Calculated properties

Calculations on a Ga atom (bonded to 4 O; 3.82 Å from the defect) at an O vacancy (charge +2; the missing O was bonded to 2 In and 1 Ga; nearest metals In at 2.6 Å, In at 2.6 Å, Zn at 2.8 Å, In at 2.9 Å and Ga at 3.1 Å) in amorphous InGaZnO4 (cooled at 270 K/ps) with r2SCAN (remark: such values missed their lab check; a learned potential made the glass) yield a quadrupole coupling C_Q of ⁷¹Ga of 18.3 MHz and a field-gradient asymmetry η of 0.39.